Calculated properties

Crystal	Space group	System	Functional	Remark	Result
H-terminated Si(100)-(2×1) (one H per dimer atom)	-	surface Si atom (bonded to 3 Si, and to Si of the adsorbate; level with the adsorbate-free surface's top heavy atom) beside the adsorbed product of the step Si-H* + Si(nPr)Cl3 → Si-Si(nPr)Cl2* + HCl, coverage 0.85 per nm²	HSE06 ΔSCF on r2SCAN+rVV10 geometries	its lab check passed, but had no case like this; the product may have lower forms	Si 2p3/2 binding energy (referenced to the vacuum level of the adsorbate-free surface, calibrated to one measured line) 104.07 eV; Si 2p3/2 binding energy shift relative to the substrate peak 0.16 eV
amorphous SiO2 between W(110) electrodes with 1.8 more O per nm²	-	W atom (bonded to 1 O at 2.31 Å and 8 W at 2.65 to 3.18 Å; in the electrode's outer plane) in a stack	PBEsol ΔSCF on r2SCAN geometries	atoms' shifts narrowly missed their lab check; one small model of the interface; the stack has a lower, rebuilt form	tungsten 4f7/2 photoelectron binding energy E_b below the Fermi level, calibrated to one experimental reference line 31.10 eV; W 4f core-level shift (CLS) with respect to the mean line inside the electrode -0.05 eV; initial-state (IS) term of the W 4f core-level shift (CLS) with the mean line inside the electrode set to zero 0.15 eV; final-state term of ΔE_B(W 4f) relative to the mean E_B in the electrode interior -0.20 eV
Pd_i in amorphous WN	-	relaxed from the largest voids, mean over sites	DFT (r2SCAN)	a learned potential made the glass	Bader charge of Pd at its equilibrium site -0.06 e; Pd Bader volume at the local minimum 15.6 Å^3; magnetic moment of Pd at rest (not at a saddle point) 0.0 Bohr magnetons; d_NN of Pd at its relaxed site 2.17 Å
perovskite SrTiO₃:Hf (1 Hf_Ti per 4 f.u.)	-	(001) film at 0% biaxial strain, space group P1, pseudocubic axes a ≤ b	DFT (LDA)	the same calculation in PBEsol on the r2SCAN+rVV10 structure missed its lab check; for one orientation of the dopants; its symmetry isn't settled	high-frequency dielectric constant along a 5.62; ε^∞_bb 5.65; cc component of the high-frequency dielectric tensor ε_∞ 5.56
clean (110) surface of tungsten	-	full inhibitor layer of p-toluidine (bound by toluidine → C7H8N* + ½ H2), 1.48 nm² cell, 2.0 molecules per nm²	rev-vdW-DF2//r2SCAN+rVV10	r2SCAN+rVV10 missed its lab check on layers' densities and losses	mean reaction energy per molecule -2.59 eV; ΔE_rxn for re-adsorbing the most weakly bound molecule -1.73 eV
the aqueous cleavage of the Si-N bond of Si(OSiH3)(NH2)2-NHSiH3 (a cluster model of silicon oxynitride) by HF2⁻	-	3 further explicit waters, etchant at 1 mol/L, associative path	r2SCAN-D4/SMD//B3LYP-D4	this method missed its lab check	relative free energy of the product complex (PC) at 25 °C, with the sum of the isolated reactants set to zero -54.5 kJ/mol
single ruthenium adatom on the (111) surface of copper with quarter-monolayer iodine coverage	-	-	r2SCAN+rVV10	this method missed its lab check on metal adatoms; functionals disagree on its spin; the added element's arrangement is assumed; one such structure, met by chance	E_ad from the free atom, after surface incorporation or rearrangement -4.425 eV
second intermediate in the aqueous oxidation of the Si-Si bond of SiH2(OH)-SiH(SiH3)2 (a cluster model of silicon) by peracetic acid	-	3 further explicit waters, etchant at 1 mol/L, multistep oxidation; at this point: adduct	B3LYP-D4/C-PCM	-	Si-Si bond distance (bond to the leaving group) 2.358 Å
aqueous half-reaction [VO(OH)3] + H2O + e⁻ ⇌ [VO(OH)3(H2O)]⁻	-	-	PBE0-D3(BJ)/SMD//B3LYP-D4 with 12 explicit outer waters	the method's mean absolute error on like measurements is 0.19 V	standard electrode potential relative to the standard hydrogen electrode (SHE) 0.31 V
SiC	F-43m	B_Si at the ISF on the (111) plane, charge -1, relative to its site in the bulk on the polar fault's lower-energy side	HSE06 on r2SCAN geometries (VASP)	not checked against measurements; uncertain by about 0.01 eV from the potential step across the fault	site energy at 0.3 Å from the fault center toward the cation face (hexagonal stacking) 0.130 eV; site energy E_site in hexagonal (ABA) stacking at a distance of 2.2 Å from the central plane of the fault in the anion-face direction 0.011 eV; relative energy of the site in a cubic-stacked layer 4.7 Å from the fault centre towards the anion-terminated face -0.009 eV
a-InGaZnO₄ model prepared by cooling at 270 K/ps	-	Ga atom (with a share of the trapped electrons; neighbours O at 1.82, 1.90 and 1.93 Å; nearest metal In at 2.72 Å; 1.63 Å from the defect) at an O vacancy (charge 0; the missing O was bonded to 2 In and 1 Ga; nearest metals Ga at 1.6 Å, In at 1.7 Å, In at 2.5 Å, In at 3.5 Å and In at 3.5 Å)	LAK on r2SCAN geometries	such values missed their lab check; a learned potential made the glass	⁷¹Ga NMR quadrupolar coupling parameter C_Q 22.2 MHz; η_Q 0.77
WC	P-6m2	suspended 0.61 nm diameter [0001]-oriented nanowire, 8 atoms per repeat, as W4C4, 300 K, current along the wire	PBEsol + non-self-consistent spin-orbit coupling on rescaled r2SCAN geometries	not checked against measurements; partly reconstructed from the ideal cut; functionals differ widely on its moments; run without spin, though it may be magnetic	ballistic conductance G_b 3.90 G₀; ballistic conductance per unit cross-sectional area 1.04 ×10¹⁵ S/m²; (G_bal/A)/(G_bal/A)_bulk 4.34; (σ/τ)/(σ/τ)_bulk at equal constant τ 5.35
monolayer WS2 on a polar monolayer of α-In2Se3-type Al2Se3	-	2×2 on √3×√3 cells, rotated by 30°, the polar layer strained to fit, the polar layer's dipole away from WS2, which lies on its sixfold side	rev-vdW-DF2 with spin-orbit coupling	not checked against measurements	valence band maximum relative to the vacuum above (at K in the supercell's folded zone) -5.733 eV; proportion of the valence-band-edge state localised in layer 1 from the bottom 0.00 %; proportion of the valence-band-edge state localised in layer 2 from the bottom 100 %; conduction band minimum relative to the vacuum above (at M in the supercell's folded zone) -4.978 eV; proportion of the conduction-band-edge state localised in layer 1 from the bottom 98 %; proportion of the conduction-band-edge state localised in layer 2 from the bottom 2 %
electron-impact fragmentation of NiOI gas into the cation NiI⁺ and the atomic anion O⁻	-	-	CCSD(T)//ωB97X-D3(BJ)	not checked against measurements; a ground state's spin is unsure	thermodynamic threshold energy at 0 K 10.54 eV
MoSi₂	I4/mmm	random substitution of silicon by phosphorus, 3.2 per 100 lattice sites, or 5% of the Si sites, atoms at rest, averaged over directions	PBEsol + Kubo-Greenwood	not checked against measurements; over 15% unsure, as the sampled cells differ; the extrapolation to zero broadening is over 20% unsure; the cells have too few levels near the Fermi level for a sure extrapolation; unreliable and perhaps mostly an artifact, as the method gives even the perfect crystal a sizable resistivity; the host has few or slow carriers, so it may be off severalfold	ρ_res 12.2 uOhm cm; specific residual resistivity of the defects ρ_0/c 3.8 μΩ cm per % of sites
amorphous HfO2 with 6.7 OH per nm²	-	reaction O-H* + HfCp(NMe2)3 → O-Hf(C5H5)(NMe2)2* + HNMe2 (HfCp(NMe2)3 = (cyclopentadienyl)tris(dimethylamido)hafnium) at a full inhibitor layer of benzenethiol (bound by PhSH + OH* → C6H5S* + H2O; 4.2 per nm²), less one molecule per cell,, 1.19 nm² cell	HSE06-D3(BJ)//r2SCAN+rVV10	not checked against measurements; a surface atom is drawn up, over an unknown barrier; one patch of a glass that a learned potential made	ΔE, separated reactants → adsorbed products -0.85 eV; overall energy change of reaction from isolated reactants to isolated products -0.45 eV
As replacing Si at the (103)[010] STGB in C11b WSi₂	-	one solute atom per 1.00 nm²	RPBE	not checked against measurements	Rice-Wang embrittlement energy per solute atom, signed negative for embrittlers and positive for cohesion enhancers, solute at its lowest-energy site on either fracture surface -1.30 eV
isolated F⁰–F⁰ atom pair	-	lowest electronic state found, head-on collision, by centre-of-mass energy	scalar-relativistic ωB97M-V	not checked against measurements	minimum internuclear distance at a collision energy of 1 eV 1.116 Å; minimum internuclear distance at a collision energy of 3 eV 1.054 Å; minimum internuclear distance at a collision energy of 10 eV 0.938 Å; minimum internuclear distance at a collision energy of 30 eV 0.793 Å; minimum internuclear distance at a collision energy of 100 eV 0.614 Å; minimum internuclear distance at a collision energy of 300 eV 0.448 Å
gaseous RuF2(CO)2	-	name: dicarbonyldifluororuthenium	ωB97M-V without VV10//ωB97X-D3(BJ)	a ground state's spin is unsure	permanent electric dipole moment 0.85 D
Pd–Sn pair (neutral atoms, isolated)	-	lowest electronic state found, the interaction energy over the bare nuclei's repulsion	scalar-relativistic r2SCAN	not checked against measurements	screening function at an interatomic distance of 1.4 Å 0.00184; screening function at an interatomic distance of 1.5 Å 0.00121; screening function at an interatomic distance of 1.6 Å 0.000761; screening function at an interatomic distance of 1.8 Å 0.000213; screening function at an interatomic distance of 2 Å -5.05e-05; screening function at an interatomic distance of 2.2 Å -0.000165
the reaction CH3CH* → CH2CH* + H* on Ni/Si-terminated NiSi(010) (axes b < a < c)	-	-	harmonic transition-state theory on r2SCAN+rVV10//rev-vdW-DF2	the same calculation in rev-vdW-DF2 missed its lab check on barriers; the barrier may be too low, as DFT didn't follow the whole path	log10 k_fwd (s⁻¹) at 200 °C 1.9; log10 k_fwd (s⁻¹) at 300 °C 3.7; log10 k_fwd (s⁻¹) at 400 °C 4.9; 300 °C reverse rate constant per site at unit coverages, log10(k/s⁻¹) 2.7
clean TiO₂ anatase (101)	-	ordered monolayer of the carboxylic acid C11H5F17O2 (R-COOH → RCOO* + H*, R = 1H,1H,2H,2H-perfluorodecyl, H* on a surface anion), 2.07 molecules per nm², 2 per cell	optB88-vdW on rev-vdW-DF2 geometries	not checked against measurements	per-molecule reaction energy ΔE_r (from the uncoated surface and gaseous reactant, ΔE_r < 0 favorable) -2.57 eV
monoclinic ZrO2	P21/c	C on O's site next to Ta on Zr's site, charge -1, at a 4-fold site of O, C1 symmetry, local vibrational mode: the only one, mainly a stretch of Ta-C	DFT (r2SCAN)	its lab check passed, but had no case like this	¹²C→¹³C isotope shift of the harmonic frequency for the defect's C atom -28.0 cm⁻¹
Mo	Im-3m	under a constant hydrostatic pressure of 4 GPa, in tension along [111], other stresses relaxed, stress and strain counted from the hydrostatic state	DFT (r2SCAN)	-	ΔV/V_0 at 15% tensile strain 5.3 %; ΔV/V_0 at 17.5% tensile strain 6.3 %; ΔV/V_0 at 20% tensile strain 7.2 %; ΔV/V_0 at 22.5% tensile strain 8.2 %; ΔV/V_0 at 25% tensile strain 8.9 %; ΔV/V_0 at 27.5% tensile strain 9.4 %
Br adlayer on the Si-terminated TaSi₂(10-12) surface	-	1.53 nm² cell	rev-vdW-DF2	not checked against measurements; the surface itself rearranges; may be far too high, as forms that rebuild the surface were set aside	mean formation energy per adsorbate at 9.8 per nm², against Br₂(g) -1.43 eV; mean formation energy per adsorbate at 10.5 per nm², against Br₂(g) -1.36 eV
an extra In atom in amorphous Ta36Si14N50	-	relaxed from the largest voids, mean over sites	DFT (r2SCAN)	this method missed its lab check; a learned potential made the glass; other atoms move most in some hops; the glass settled further at some sites; single hops understate the barrier to diffusion	smallest single-jump activation barrier 1.92 eV; saddle-point energy of the lowest-barrier hop relative to bulk In 3.51 eV
defect complex of Al_Ga and H near the interface of amorphous SiO₂ on amorphous InGaZnO₄	-	2.6 Å into the amorphous InGaZnO4 from interface 1	DFT (r2SCAN)	one site in one model; not checked against measurements	energy released on binding a free H atom, with the Fermi level at the valence-band maximum of amorphous InGaZnO₄ 4.79 eV; energy required to remove the H atom to a free atom, with the Fermi level at midgap of amorphous InGaZnO₄ 4.03 eV; E_b(H) at E_F = E_C of a-InGaZnO₄ (vs. free H atom, E_b > 0 means bound) 3.28 eV
Pd5InP	P4/mmm	r2SCAN structure	hybrid DFT (HSE06)	-	average carrier speed at the Fermi level 8.32 ×10⁵ m/s
elementary step CCHCO* + * → CHC* + CO* on Ir(111)	-	-	RPBE//rev-vdW-DF2	-	activation energy (E_a) relative to the adsorbed reactant state 0.69 eV
pristine ruthenium (0001) substrate	-	C atom (in C2H6N; bonded to 3 H and N; one of 2 alike) of reacted W(NtBu)2(NMe2)2 (split into C10H24N3W (on Ru) and C2H6N (on Ru)), coverage 0.63 per nm²	r2SCAN+rVV10	other products may be lower	minimum C–H bond length 1.09 Å; largest bonded C–H distance 1.14 Å; bond distance R(C–N) 1.43 Å; height along the surface normal, measured from the adsorbate-free slab's topmost heavy atom 2.6 Å
hafnium-doped wurtzite GaN (12.5% of the cation sites) with 4.17% compensating cation vacancies	-	stress-free, one quasi-random Ga40Hf6N48 cell, lowest unconstrained path found for polarization reversal in 48 formula units	HSE06 on r2SCAN+rVV10 geometries	not checked against measurements	transition-state energy for polarization switching, relative to the initial polar state 80.4 meV per formula unit
Al(N(CH₃)₂)I_ads → Al(N(CH₃)₂)_ads + I_ads on Al₃Ti(110) (Al termination)	-	-	RPBE//rev-vdW-DF2	-	activation energy (E_a) relative to the adsorbed reactant state 0.95 eV